DFT results

[DFT (r2SCAN)] N2SrTa2 in R-3m, isolated Cu impurity: solution enthalpy ΔH_sol of copper = 1.40 eV, Cu solution enthalpy at saturation = 1.55 eV, Cu impurity relaxation volume Ω_rel = -1.0 Å³, excess of the dissolution enthalpy at saturation over its element-referenced value = 0.15 eV
[r²SCAN+rVV10] PbPtBr6 in C2/c: net spin moment = 0.0 μ_B/atom
[the study of adsorption in HSE06+D4 (starting from r²SCAN's structures)] (52-70)-oriented S13TiZn12 surface in R3 (remark: on one of two sides that nearly tie): ΔE_H* (HSE06+D4) = -0.18 eV
[DFT (r2SCAN)] CaCs6KO8SbV2 in P6_3/mmc: calculated bandgap energy = 0.7 eV
[DFT (r2SCAN)] Li2Cu2SiTe4 in Pnma: calculated smallest direct band-gap energy Eg,dir = 0.59 eV
[r²SCAN+rVV10] F7KrNb in P2_1/c: crystal density = 3.58 g/cm3, energy relative to competing phases = 20 meV per atom, cohesive energy Ec = 3.71 eV per atom
[DFT (r2SCAN)] Hg3MoTe2 in P-6m2: elastic shear modulus = 12 GPa, E-modulus = 30 GPa
[DFT (r2SCAN)] (031)-oriented CoMnTi surface in Imma: WF = 3.9 eV